cadmium platinum oxide (CdPt3O6) (Cmmm)
functional: DFT-r2SCAN
formation energy: -0.8 eV atom⁻¹

KAuTe (P63/mmc)
functional: DFT-r2SCAN
density: 6.43 g/cm^3
energy above the convex hull of competing phases: -54 meV per atom
E_coh: 2.95 eV atom⁻¹
density of states at the Fermi level: 0.02 per eV per atom

platinum germanide (Pt4Ge) (Cmmm)
functional: DFT-r2SCAN
modulus of rigidity: 57 GPa
Young's modulus of elasticity: 159 GPa

Ti4Al3Si5 (Amm2)
functional: DFT-r2SCAN
formation energy: -0.5 eV atom⁻¹

RbRu2O6 (P63/mcm)
functional: DFT-r2SCAN
formation energy: -1.2 eV atom⁻¹

Rb5AgP2 (Immm)
functional: DFT-r2SCAN
mean atomic volume: 39 A^3/atom

Mg2S2Cl3 (C2)
functional: DFT-HSE06
calculated energy gap: 3.1 eV

zinc indium gallium oxide (Zn2InGaO5) (P6_3/mmc)
functional: a fit to the RPA's screening (on r2SCAN's bands)
screening parameter μ: 1.40 Å⁻¹

lithium thallium indium selenide (LiTlIn2Se4) (R-3m)
functional: r2SCAN+rVV10
formation energy: -0.8 eV atom⁻¹

DyICl2 (C2/m)
functional: optB86b-vdW
mean atomic volume: 34 A^3/atom

dysprosium hafnium oxide (Dy2Hf2O7) (Fd-3m)
functional: r2SCAN+rVV10, without spin-orbit coupling, averaged at 300 K, over all directions
mean hole effective mass mh*: 1.35 m_e

dysprosium aluminum carbide (DyAl3C3) (R3m)
functional: DFT-HSE06
remark: 4f levels left out
calculated energy gap: 1.2 eV

ZnAs2O4 (P21/c), N on O's site
functional: the study of a defect (r2SCAN+rVV10, against HSE06's band edges)
defect formation energy (DFE) with EF at the center of the band gap, under defect-favoring growth conditions: 2.64 eV

RbNa2Al4Hf6N13 (P-3m1)
functional: r2SCAN+rVV10
net spin moment: 0.0 μ_B/atom

YAsP4 (P2_1/m)
functional: DFT-r2SCAN
incompressibility: 69 GPa

TmNb3MoS8 (P63/mmc), (0001) surface
functional: DFT-r2SCAN
remark: may be polar
surface energy σ: 1.0 J m⁻²

SrV5As4O17 (P4)
functional: r2SCAN+U
mean atomic volume: 14 A^3/atom

Ni3GeTe2 (R3m), no spin
functional: DFT-r2SCAN
mean atomic volume: 19 A^3/atom

MgHg2Cd8ReS12 (P1)
functional: r2SCAN+rVV10
remark: the magnetic order is undecided
max. atomic moment: 0.18 μ_B
μ_0M_s: 0.00 T
abs(P(EF)): 0.00 %
energy of the lowest non-ferromagnetic order relative to the ferromagnetic state: -4 meV per magnetic atom

CoBO3 (R-3c), (10-14) facet, no spin
functional: DFT-r2SCAN
ionisation energy: 7.0 eV

wurtzite AlP
functional: DFT-r2SCAN
modulus of rigidity: 50 GPa
Young's modulus of elasticity: 126 GPa

barium manganese tungsten oxide (Ba2MnWO8) (I-4)
functional: DFT-r2SCAN
calculated energy gap: 0.1 eV

cesium copper gold sulfide (Cs2Cu3Au3S4) (P-3m1)
functional: r2SCAN+rVV10
mean atomic volume: 27 A^3/atom

Y3NbO7 (C2221)
functional: DFT-r2SCAN
incompressibility: 146 GPa